AuNa2K3O2Te (P-4m2) ((001) biaxial strain, ε_∥ = +2%, ε_⊥ = 0) was studied in MACE-MPA-0 (machine-learned potential), where its total energy per atom referenced to zero strain equals 3.490 meV atom⁻¹ and its mean in-plane normal stress in the tension-positive convention equals 0.946 GPa.
Within PET-MAD-S 1.6 (machine-learned potential), CdMgSe2 (P-6m2) is found to have a bulk modulus B of 52 GPa.